Simulation summary

SevenNet-0 (machine-learned potential) run on MoNi2 (#63) finished: volume = 12.4 Å³/atom
HSE06 run on In5P4Sb(010) surface (#8), 4.2 Å thick film finished: specific surface energy = 0.46 J/m2
PBEsol run on Ba2ZnSn(110) surface (#225), 11.6 Å thick film finished: mean nearest-neighbor separation = 3.423 Å, slab thickness between the outermost nuclei = 9.001 Å, minimum atomic pair distance r_min = 3.381 Å
rev-vdW-DF2 run on Zr2S3Te (C2/m), Sb substituting for S (site 2 of 3), 1 in 18 (remark: doubtful: it includes the strain energy of another functional's geometry) finished: substitution energy E_sub = 2.73 eV
optB86b-vdW run on wurtzite InSb (#186), Sb-site Br, substitution level 1/24 finished: computed E_LUMO − E_HOMO = 0.000 eV
HSE06 run on orthorhombic InVO4, vanadium-site Sc, substitution level 1/6 finished: cell parameter a = 5.768 Å, cell parameter along the b axis = 8.692 Å, cell parameter along the c axis = 6.632 Å, average distance from the dopant site to its 4 nearest neighbors = 1.971 Å, per-atom volume change ΔV/V0 = 1.716 %
PBEsol run on Hf2V3Fe (P63/mmc) finished: formation energy = -0.18 eV/atom
HSE06 run on LuTaN2O (Pmc21) finished: computed largest gap near EF = 2.586 eV, computed E_LUMO − E_HOMO = 2.586 eV
LDA run on Cd3HgTe4 (#121), Te-site Bi, substitution level 1/16 (remark: doubtful) finished: net spin magnetic moment per cell = 0.212 μB, maximum atom-resolved spin moment = 0.077 μB
PBEsol run on LiO(001) surface (#62), 12.3 Å thick film finished: conduction band minimum below the vacuum level = 2.36 eV
HSE06 run on Ca2Au2Al (C2/c), (100) surface, 14.8 Å film (remark: doubtful: it includes the strain energy of another functional's geometry) finished: specific surface energy = 0.63 J/m2
SevenNet-l3i5 (machine-learned potential) run on ZrCo4Ge6 (#121) finished: volume = 15.2 Å³/atom
LAK run on cation-ordered rock-salt Li3NbO4, Nb-site Au, substitution level 1/4 (remark: doubtful: it includes the strain energy of another functional's geometry) finished: substitution energy E_sub = 10.65 eV
PBEsol run on Ti5In (Amm2) finished: incompressibility = 116 GPa
r2SCAN run on Ir2Si(110) surface (#225), 11.9 Å thick film finished: specific surface energy = 2.23 J/m2
HISS run on W2B (#140), B-site O, x_O = 12.5% finished: near-Fermi-level density of states (DOS, window half-width ≈ 0.4 eV) = 0.444 states/eV per atom
PBEsol run on NiCuAl (Cmcm), (001) surface, 5.7 Å film (remark: doubtful) finished: near-Fermi-level density of states (DOS, window half-width ≈ 0.2 eV) = 0.444 states/eV per atom
LDA run on β-TaNO (P21/c), P substituting for N, 6.25% P finished: computed largest gap near EF = 1.126 eV, computed E_LUMO − E_HOMO = 1.126 eV; vs expt.: undoped TaNO (P21/c): band gap 2.4 eV (powder, metal-loaded photocatalyst)
PBEsol run on IrAl3 (Pnma), Ge substituting for Al (site 1 of 2), 1 in 24 finished: cell parameter a = 7.033 Å, cell parameter along the b axis = 7.622 Å, cell parameter along the c axis = 4.737 Å, average distance from the dopant site to its 3 nearest neighbors = 2.593 Å, per-atom volume change ΔV/V0 = 0.382 %
PBEsol run on Ta2Nb3Te4 (#8) (remark: doubtful: the cell and its end members may not have kept one structure) finished: alloy formation enthalpy from the I4/m parent compounds Nb5Te4 and Ta5Te4 = 10.74 meV atom⁻¹
r2SCAN run on TaCrN(10-10) surface (#157), 17.5 Å thick film finished: mean nearest-neighbor separation = 1.981 Å, slab thickness between the outermost nuclei = 16.21 Å, minimum atomic pair distance r_min = 1.852 Å
vdW-DF3-opt1 run on Heusler TiCu2Al, Cu-site Re, substitution level 1/16 finished: near-Fermi-level density of states (DOS, window half-width ≈ 0.4 eV) = 0.440 states/eV per atom
mBEEF run on InAlPSb (P3m1), (11-20) surface, 4.2 Å film finished: ionization potential (IP) = 5.74 eV
rVV10 run on Sn2HfSiO6 (#146), neutral missing Hf atom, 40-atom simulation cell finished: computed largest gap near EF = 2.131 eV, computed E_LUMO − E_HOMO = 0.000 eV
r2SCAN run on Ni2CuAl2 (R3m), (11-20) surface, 6.7 Å film finished: specific surface energy = 1.74 J/m2
PBEsol run on CmSe2 (#129), Se-site As (8-fold site), substitution level 1/16 (remark: doubtful) finished: spin polarisation near the Fermi level = -1.44 %, net spin magnetic moment per cell = 55.42 μB
PBEsol run on Ca4Al2N, (110)-oriented film, film thickness ~8 Å, plane indexed on the ordered lattice, Sr replacing the outermost Ca atoms finished: computed VBM–CBM gap = 0.00 eV
PET-MAD-S 1.6 (machine-learned potential) run on FrRb2Br3(10-10) surface (#164), 8.6 Å thick film finished: specific surface energy = 0.27 J/m2
r2SCAN+rVV10 run on Ni3Al(100) surface (#59), 6.1 Å thick film finished: computed VBM–CBM gap = 0.00 eV; vs expt.: bulk Ni3Al (Cu3Au type, Pm-3m): band gap 0 eV (a metal, no gap)
r2SCAN run on LiAg2NbSe4 (P-42m) finished: cell parameter a = 6.125 Å, cell parameter along the c axis = 6.369 Å
WC run on LiSnAs (R-3m), neutral Sn-on-Li antisite, 24-atom cell finished: computed E_LUMO − E_HOMO = 0.000 eV
PBEsol run on ScHf2Zr3N6 (#12) finished: computed VBM–CBM gap = 0.00 eV